Calculated properties

We ran r²SCAN on Sr3Ga3NbSi2O14 [P321] (at 300 K) and found that its phonon frequency below which 50% of the heat is carried is 55 cm⁻¹ and its phonon frequency below which 90% of the heat is carried is 240 cm⁻¹.

We ran r²SCAN on HoBi2O4Cl [P4/mmm] and found that its √⟨u²⟩ per Cartesian component for Ho at 298 K is 0.075 Å, its √⟨u²⟩ per Cartesian component for Bi at 298 K is 0.074 Å, its √⟨u²⟩ per Cartesian component for O at 298 K is 0.084 Å and its √⟨u²⟩ per Cartesian component for Cl at 298 K is 0.130 Å.

When ordered GeSe0.875S0.125 [P-1] is calculated with r2SCAN+rVV10 (remark: without LO-TO splitting), the highest Γ-point phonon frequency is 286 cm⁻¹.

We ran r²SCAN on NiAs-type CuSn and found that its √⟨u²⟩ per Cartesian component for Cu at 298 K is 0.101 Å and its √⟨u²⟩ per Cartesian component for Sn at 298 K is 0.098 Å.

We ran r2SCAN+rVV10 on ordered CrTeBr0.5Cl0.5 [Pmm2] (at 300 kelvin) and found that its phonon frequency below which 50% of the heat is carried for a grain size of 100 nm is 64 cm⁻¹ and its phonon frequency below which 90% of the heat is carried for a grain size of 100 nm is 113 cm⁻¹.

When holes in CaMoO4 [C2/m] is calculated with r2SCAN+SOC (remark: The holes are so heavy that they may hop rather than move in bands, which the calculation assumes), the Seebeck coefficient (1e+18 cm⁻³ doping, 300 K) is 758 uV/K, the Seebeck coefficient (1e+19 cm⁻³ doping, 300 K) is 560 uV/K, the Seebeck coefficient (1e+20 cm⁻³ doping, 300 K) is 362 uV/K and the Seebeck coefficient (1e+21 cm⁻³ doping, 300 K) is 166 uV/K.

We ran HSE06+SOC on electrons in BaCa2Te3 [P-3m1] and found that its Seebeck coefficient (1e+18 cm⁻³ doping, 900 K) is -625 uV/K, its Seebeck coefficient (1e+19 cm⁻³ doping, 900 K) is -427 uV/K, its Seebeck coefficient (1e+20 cm⁻³ doping, 900 K) is -235 uV/K and its Seebeck coefficient (1e+21 cm⁻³ doping, 900 K) is -77 uV/K.

When HP-VPP is calculated with r2SCAN+U and HSE06, the ν of the strongest IR band is 855 cm⁻¹, the intensity of the strongest IR band is 2758 km/mol, the sum of IR intensities is 14066 km/mol and the maximum polar LO phonon wavenumber is 1313 cm⁻¹.